DFT results

Formula, System, Functional, Remark, WF after adsorption [eV]
bare RuAl(110), "intact adsorbed CO2, coverage 1.00 per nm²", r2SCAN on r2SCAN+rVV10 geometries, -, 5.23
bare TiN(100), "reacted Sn(NMe2)4 (split into C6H18N3Sn (on Ti) and C2H6N (on Ti)), coverage 0.86 per nm²", r2SCAN on r2SCAN+rVV10 geometries, other products may be lower, 2.99
adsorbate-free Ir(111), "intact adsorbed MgCp2, surface coverage 0.98 nm⁻²", r2SCAN on r2SCAN+rVV10 geometries, "partly dissociated, with a bond stretched by over 18%", 3.91
adsorbate-free W(110), "intact adsorbed CO2, surface coverage 0.88 nm⁻²", r2SCAN on r2SCAN+rVV10 geometries, "at best metastable, as a reacted form is lower", 5.12
"bare CoSi2(111), ending in a Si-Co-Si trilayer", "intact adsorbed H2Se, coverage 0.91 per nm²", r2SCAN on r2SCAN+rVV10 geometries, "at best metastable, as a reacted form is lower", 4.66
pristine (001) facet of C54-type TiSi₂, "intact adsorbed hexafluorobutadiene, surface coverage 0.64 nm⁻²", r2SCAN on r2SCAN+rVV10 geometries, "the thin slab distorts; the surface is metastable, as it has a lower form; at best metastable, as a reacted form is lower", 3.97
"Mo(110), with half a layer of O in threefold hollows (2×1)", "intact adsorbed NH3, coverage 0.89 per nm²", r2SCAN on r2SCAN+rVV10 geometries, -, 4.30
(2×2)-O_hcp/Ru(0001) at θ_O = 0.25, "reacted TiI4 (split into ITi (on O and Ru) and 3 × I (on Ru)), surface coverage 0.99 nm⁻²", r2SCAN on r2SCAN+rVV10 geometries, other products may be lower, 5.17
adsorbate-free Al(111), "adsorbed product of the step MoO2Cl* → MoO2* + Cl* (earlier: MoO2Cl2 dissociates at its bond to Cl), surface coverage 0.91 nm⁻²", r2SCAN on r2SCAN+rVV10 geometries, the product may have lower forms, 4.75
adsorbate-free Cu(111), "intact adsorbed MoO2Cl2, surface coverage 1.14 nm⁻²", r2SCAN on r2SCAN+rVV10 geometries, "partly dissociated, with a bond stretched by over 18%; at best metastable, as a reacted form is lower", 5.28
bare Rh(111), "reacted O3 (split into O (on Rh) and O2 (on Rh)), coverage 1.01 per nm²", r2SCAN on r2SCAN+rVV10 geometries, other products may be lower, 5.56
bare Pnma-NiSi(010) (shortest cell edge along b), "reacted ZnMe2 (split into CH3Zn (on Ni and Si) and CH3 (on Si)), surface coverage 0.89 nm⁻²", r2SCAN on r2SCAN+rVV10 geometries, "the thin slab distorts; the surface is metastable, as it has a lower form; other products may be lower", 4.49
clean NiAl(110), "intact adsorbed HCOOH, surface coverage 1.08 nm⁻²", r2SCAN on r2SCAN+rVV10 geometries, -, 4.47
bare Co(0001), "reacted SiCl4 (split into Cl2Si (on Co) and 2 × Cl (on Co)), coverage 1.19 per nm²", r2SCAN on r2SCAN+rVV10 geometries, other products may be lower, 5.14
bare Pd(111), "adsorbed product of the step SiMe3(NMe2) → SiMe3* + NMe2*, coverage 0.95 per nm²", r2SCAN on r2SCAN+rVV10 geometries, the product may have lower forms, 4.21
clean (100) facet of the cubic polymorph of TaN (distorted structure), "reacted SiH3(NiPr2) (split into C6H16NSi (on N and Ta) and H (on Ta)), surface coverage 0.65 nm⁻²", r2SCAN on r2SCAN+rVV10 geometries, "the thin slab distorts; the surface is metastable, as it has a lower form; other products may be lower", 3.10